First-principles data

LiMgSbO4 (space group Imma) | r²SCAN+rVV10 | density: 4.59 g/cm³ | energy above competing phases: 33 meV/atom | cohesive energy: 4.73 eV/atom
Cu3ScO6 (space group Cmmm) | r²SCAN+U | density: 5.41 g/cm³ | energy above competing phases: 123 meV/atom
NiSbO4 (space group I41md) | r²SCAN | density: 6.42 g/cm³ | energy above competing phases: 31 meV/atom | cohesive energy: 4.39 eV/atom | states at Fermi level: 0.06 per eV per atom
vaterite-type gadolinium borate (space group C2/c) | r²SCAN | density: 6.34 g/cm³ | energy above competing phases: -76 meV/atom | cohesive energy: 7.06 eV/atom
PdSe2I (space group Pmma) | optB86b-vdW | density: 6.61 g/cm³ | energy above competing phases: 26 meV/atom | states at Fermi level: 0.32 per eV per atom
MgTe2O5 (space group Pbcn) | r²SCAN+rVV10 | density: 5.21 g/cm³ | energy above competing phases: 12 meV/atom | cohesive energy: 4.29 eV/atom
AgZnGaS3 (space group Cm) | r²SCAN+rVV10 | density: 4.56 g/cm³ | energy above competing phases: 22 meV/atom | cohesive energy: 3.57 eV/atom
Ca2Cu2Sn (space group Cmmm) | r²SCAN | density: 4.86 g/cm³ | energy above competing phases: 123 meV/atom | cohesive energy: 3.37 eV/atom | states at Fermi level: 0.40 per eV per atom
Tl2Cr3Te6 (space group C2/m) | r²SCAN+rVV10 | density: 6.81 g/cm³ | energy above competing phases: 9 meV/atom | cohesive energy: 3.20 eV/atom | states at Fermi level: 0.28 per eV per atom
LaNi2P2 (space group I4/mmm) | r²SCAN | density: 6.60 g/cm³ | energy above competing phases: 14 meV/atom | cohesive energy: 5.06 eV/atom | states at Fermi level: 0.61 per eV per atom
Li2AgSb (space group F-43m) | r²SCAN | density: 5.59 g/cm³ | energy above competing phases: -6 meV/atom | cohesive energy: 2.65 eV/atom
CaRh2Ge2 (space group I4/mmm) | r²SCAN | density: 7.27 g/cm³ | energy above competing phases: -108 meV/atom | cohesive energy: 5.01 eV/atom | states at Fermi level: 0.28 per eV per atom
ScMn6AlGe5 (space group P-6m2) | r²SCAN | density: 6.68 g/cm³ | energy above competing phases: 26 meV/atom | cohesive energy: 3.86 eV/atom | states at Fermi level: 0.44 per eV per atom
Ba3In2O5Cl2 (space group I4/mmm) | r²SCAN | density: 5.79 g/cm³ | energy above competing phases: -4 meV/atom | cohesive energy: 4.83 eV/atom
Sc3PtGe3 (space group C2/m) | r²SCAN | density: 7.04 g/cm³ | energy above competing phases: 20 meV/atom | cohesive energy: 5.18 eV/atom | states at Fermi level: 0.42 per eV per atom
γ′-Fe4N (space group Pm-3m) | r²SCAN | density: 7.23 g/cm³ | energy above competing phases: 23 meV/atom | cohesive energy: 4.75 eV/atom | states at Fermi level: 0.48 per eV per atom; vs experiment: density = 7.21 g/cm³ (roaldite, γ')
P4N4F8 (space group P2_1/c) | r²SCAN+rVV10 | density: 2.58 g/cm³ | energy above competing phases: -79 meV/atom | cohesive energy: 4.49 eV/atom; vs experiment: density = 2.239 g/cm³ (cyclic tetramer)
LiInO2 (lithium indium oxide) (space group P4/nmm) | r²SCAN | density: 5.61 g/cm³ | cohesive energy: 4.24 eV/atom
Ba3Ni7C2 (space group R-3m) | r²SCAN | density: 7.62 g/cm³ | energy above competing phases: 195 meV/atom | cohesive energy: 4.36 eV/atom | states at Fermi level: 0.25 per eV per atom
Cs2Te2 (space group Pbam) | r²SCAN | density: 4.71 g/cm³ | energy above competing phases: -33 meV/atom | cohesive energy: 2.56 eV/atom
filled skutterudite LaRu4P12 | r²SCAN | density: 5.75 g/cm³ | energy above competing phases: -9 meV/atom | cohesive energy: 4.88 eV/atom | states at Fermi level: 0.26 per eV per atom
Hf4BN3 (space group P63/mmc) | r²SCAN | density: 12.89 g/cm³ | energy above competing phases: 203 meV/atom | cohesive energy: 7.21 eV/atom | states at Fermi level: 0.55 per eV per atom
MgCd2S3 (space group Cmc2_1) | r²SCAN | density: 3.91 g/cm³ | energy above competing phases: 8 meV/atom | cohesive energy: 3.21 eV/atom
Mn5Co3 (space group P4/mmm) | r²SCAN | density: 7.68 g/cm³ | energy above competing phases: 78 meV/atom | cohesive energy: 3.93 eV/atom | states at Fermi level: 0.55 per eV per atom
TiSe3 (space group P21/m) | r²SCAN+rVV10 | density: 5.44 g/cm³ | energy above competing phases: 11 meV/atom | cohesive energy: 4.22 eV/atom
Pb7GeTe8 (space group Fm-3m) | r²SCAN+rVV10 | density: 7.95 g/cm³ | energy above competing phases: 25 meV/atom | cohesive energy: 3.28 eV/atom
Pd5TlAs (space group P4/mmm) | PBEsol | density: 11.95 g/cm³ | energy above competing phases: -47 meV/atom | states at Fermi level: 0.15 per eV per atom
Li5PS (space group P4/mmm) | r²SCAN | density: 1.64 g/cm³ | energy above competing phases: 50 meV/atom | cohesive energy: 3.09 eV/atom
BiInO4 (space group Cmmm) | r²SCAN | density: 8.03 g/cm³ | energy above competing phases: 27 meV/atom | cohesive energy: 3.97 eV/atom
Ag3BiTe4 (space group C2/m) | r²SCAN+rVV10 | density: 7.96 g/cm³ | energy above competing phases: 42 meV/atom | cohesive energy: 2.85 eV/atom | states at Fermi level: 0.38 per eV per atom
Th2PtP2 (space group P63/mmc) | r²SCAN | density: 10.78 g/cm³ | energy above competing phases: -26 meV/atom | cohesive energy: 6.48 eV/atom | states at Fermi level: 0.21 per eV per atom
Bi2AsS2 (space group C2/m) | r²SCAN+rVV10 | density: 7.19 g/cm³ | energy above competing phases: 15 meV/atom | cohesive energy: 3.16 eV/atom